With optB88-vdW, we obtain for SSeV (space group Cm) a computed band gap of 0.00 eV. With GW (G0W0@PBEsol), we obtain for Pd3In (space group Pm-3m) (+3.6% biaxial strain in the (110) plane) a computed band gap of 0.00 eV. Calculations on lutetium bismuth oxide (Lu$_2$BiO$_2$) (space group I4/mmm) (P = 8 GPa) with hybrid DFT (HSE06) yield a computed band gap of 0.00 eV. Experiment gives Lu2BiO2 (ThCr2Si2 type, I4/mmm) at ambient pressure a band gap of 0 eV (a metal, no gap). Calculations on C11b Cr2Al (space group I4/mmm) (+1% uniaxial strain along [100]) with hybrid DFT (HSE06) yield a computed band gap of 0.00 eV.